Calculated properties

Cs<sub>2</sub>Ag<sub>2</sub>TiS<sub>4</sub> [#132]
functional: Boltzmann transport at a constant relaxation time (r2SCAN's bands fitted to HSE06's, with spin-orbit coupling)
conductivity mass with 10²¹ holes per cm³ at 600 K: 1.35 mₑ
Seebeck coefficient with 10²¹ holes per cm³ at 600 K from the bands alone: 73 μV/K
ratio of the best axis's peak power factor with electrons at 600 K to the worst axis's at that doping: 1.2
ratio of the best axis's peak power factor with holes at 600 K to the worst axis's at that doping: 16.8
complexity factor with 10²¹ electrons per cm³ at 600 K: 0.2
complexity factor with 10²¹ holes per cm³ at 600 K: 0.9